Computed values

With Boltzmann equation in r2SCAN+rVV10, with S's mass set to 79, we obtain for CdCu₂SiTeS₃ (Cm) (temperature: 300, mass of: S, mass: 79.0) a Tr(κph)/3 at T = 300 K from the phonon Boltzmann equation at the r2SCAN level, with one atomic species assigned a different mass of 2.93 W/mK, a r2SCAN Boltzmann-transport lattice thermal conductivity κl along the best-conducting direction at 300 K after mass substitution on one element of 3.21 W/mK, a lattice thermal conductivity along the least conductive direction at 300 K (BTE, r2SCAN, one element's atomic mass modified) of 2.65 W/mK, a ratio of κph along the most conductive direction to that along the least conductive at 300 K with one element assigned a different mass (Boltzmann transport, r²SCAN meta-GGA) of 1.21, a direction-averaged κL at 300 K without isotope scattering (r2SCAN phonon BTE, modified atomic mass for one element) of 2.96 W/mK and a mean relative phonon linewidth at 300 K (BTE, r2SCAN, one element's mass changed) of 3.20 %.
Calculations on MoCaSr₂O₆ (P2₁/c) with r2SCAN with the gap of HSE06, with independent particles yield an extinction coefficient k of the film at 532 nm of 0.00 and a film RI at 532 nm of 2.21.